Computed values

Q: What does r2SCANh give for Tb2Sn2O7 in Fd-3m (remark: 4f levels left out)?
A: The calculated minimum vertical gap between the valence and conduction bands is 4.53 eV.

Task: estimate the r²SCAN result for Zn2GeO4 in R-3.
Answer: lattice contribution to the thermal conductivity along a at 300 K (Boltzmann transport, r2SCAN functional) 3.75 W m-1 K-1, lattice thermal conductivity along the b axis at 300 K (BTE, r2SCAN) 3.75 W m-1 K-1, κL,c(300 K) from DFT (r2SCAN) + phonon BTE 7.03 W m-1 K-1, Λ at κ_cum/κL = 0.5 (r2SCAN phonon BTE, 300 K) 50.8 nm, direction-averaged phonon thermal conductivity of the isotopically pure crystal at 300 K from the Boltzmann transport equation with r2SCAN 4.89 W m-1 K-1 and relative weight of four-phonon processes in the scattering of heat-conducting phonons at 300 K (r2SCAN Boltzmann transport) 11.3 %

Task: estimate the r²SCAN result for an orthorhombic Hf3AlO(130) slab in Cmcm.
Answer: work function φ 3.95 eV

Task: estimate the derived from AMSET without the carriers' screening of phonons (r2SCAN's bands fitted to HSE06's, with spin-orbit coupling), and from the phonons' Boltzmann equation (r2SCAN) result for Sr3Co(CN)3 in P63/m.
Answer: peak p-type ZT at 600 K with the lattice thermal conductivity scaled from 300 K 0.138